First-principles data

non-crystalline InGaZnO<sub>4</sub>, O atom (bonded to 1 In and 3 Ga; to 1 In and 2 Ga without the defect; 3.92 Å from the defect) at an O vacancy holding two H (charge +2; as one H on metal and a hydroxyl; the missing O was bonded to 2 Ga and 1 Zn; nearest metals Ga at 2.0 Å, Zn at 2.1 Å, Ga at 2.5 Å, Ga at 3.1 Å and In at 3.4 Å) by HSE06 on r2SCAN geometries (remark: such values missed their lab check; a learned potential made the glass) -> NQCC C_Q for ¹⁷O -1.40 MHz